RPBE on PBEsol geometries predicts that substitutional V on the Au site at the 1/2⟨110⟩ 60° dislocation in Au [Fm$\bar{3}$m] (1/2⟨110⟩(111) slip system, dislocation line along ⟨110⟩, one defect every 8.7 Å along the dislocation) (remark: the same calculation in r2SCAN missed its lab check in other metals; only the best place tried, as it's hardly bound or is repelled) has a binding energy to the dislocation (positive if they attract) of -0.01 eV.

HSE06 on r2SCAN geometries gives interstitial H atom at a perfect basal ⟨a⟩ screw dislocation in GaN [P6$_{3}$mc] (Burgers vector 1/3⟨11-20⟩, line along ⟨11-20⟩, core structure: shuffle set, in the middle of a six-membered ring, one defect per 12.7 Å of line) (remark: the same calculation in r2SCAN missed its lab check in Si) a binding energy to the dislocation (positive if they attract, Fermi level 0.16 eV above the valence band) of 1.58 eV and a binding energy to the dislocation (positive if they attract, Fermi level 2.98 eV above the valence band) of 2.27 eV.

HSE06 on r2SCAN geometries gives P_Ga at the As core of the 30° Shockley partial dislocation in GaAs [F$\bar{4}$3m] (Burgers vector 1/6⟨112⟩, line along ⟨110⟩, glide plane (111), core structure: glide set, with its core atoms paired along the line, one defect per 16.0 Å of line) (remark: the same calculation in r2SCAN missed its lab check in Si) a binding energy to the dislocation (positive if they attract, Fermi level 0.12 eV above the valence band) of 0.11 eV and a binding energy to the dislocation (positive if they attract, Fermi level 0.93 eV above the valence band) of 1.21 eV.

PBEsol gives Pd substituting for W at a ⟨100⟩ edge dislocation in W [Im$\bar{3}$m] (slip vector ⟨100⟩ on (011), line sense along ⟨011⟩, one defect per 8.9 Å of dislocation length) (remark: the same calculation in r2SCAN missed its lab check) a binding energy to the dislocation (positive if they attract) of 1.72 eV.